Simulation summary

1. tetragonal calcium tetrafluoroborate (I-4m2, no. 119): PBE0 formation energy from the elements -3.36 eV atom⁻¹
2. trigonal LiRu (P-3m1, no. 164): r2SCAN meta-GGA magnetic moment per atom 0.00 μB/atom
3. monoclinic CdCu2S2Se2Si (C2, no. 5), P at the S position: the study of a defect (r2SCAN, against HSE06's band edges, with one trapped carrier's self-interaction removed) defect formation energy (DFE) with EF at the center of the band gap, under defect-favoring growth conditions 0.71 eV
4. orthorhombic Mg4Pd5Ti (Cmmm, no. 65): r2SCAN meta-GGA mass density 7.14 g/cm^3, energy above the lowest-energy combination of other phases 10 meV/atom, cohesive energy per atom 3.88 eV atom⁻¹, density of states at the Fermi level 0.39 per eV per atom